Simulation summary

Crystal & Case & Functional & Mean bond length d_O–Si from the defect O to its 2 nearest Si atoms (64-atom host supercell, 1×1×1 k-mesh) [Å] & Mean bond length d_P–Si from the defect P to its 2 nearest Si atoms (64-atom host supercell, 1×1×1 k-mesh) [Å] \\
\hline
zinc-blende SiGe & nearest-neighbor P_Ge–O_i pair, ordered alloy, charge state -1, C2v symmetry & RPBE at r²SCAN's lattice & 1.752 & 2.286 \\